Computed values

| Compound | Space group | Method | Shear elastic modulus [GPa] | Tensile modulus [GPa] |
|---|---|---|---|---|
| orthorhombic Sc2ZrN2 | Immm | r²SCAN+rVV10 | 110 | 271 |
| Ga8As7N | F-43m | r²SCAN+rVV10 | 47 | 118 |
| La3Ni2Sn3 | Cmcm | r²SCAN+rVV10 | 35 | 90 |
| CoSbSe | P2/m | LDA | 62 | 158 |